DFT results

| Crystal | Symmetry | Method | ΔE_g (smallest vertical gap minus band gap, HSE06 with SOC) [eV] | Spin–orbit lowering of the HSE06 gap E_g [eV] |
|---|---|---|---|---|
| TaAuAg2Te4 | P-42m | HSE06 with spin-orbit coupling | 0.57 | 0.17 |
| SnMg2Te3 | P63/mmc | HSE06 with spin-orbit coupling | 0.67 | 0.08 |
| Bi4Y2O8Te | P4/mmm | HSE06 with spin-orbit coupling | 0.68 | 0.38 |
| Be12GeSi8B3C9N3 | P63cm | HSE06 with spin-orbit coupling | 0.45 | 0.02 |
| Ag2CaSiSe4 | I222 | HSE06 with spin-orbit coupling | 0.51 | 0.00 |
| Al5Ga3Sb8 | P-4 | HSE06 with spin-orbit coupling | 0.12 | 0.22 |
| Bi2Sr4O | I4/mmm | HSE06 with spin-orbit coupling | 0.18 | 0.55 |
| NbTaLi2O4 | Amm2 | HSE06 with spin-orbit coupling | 0.00 | 0.11 |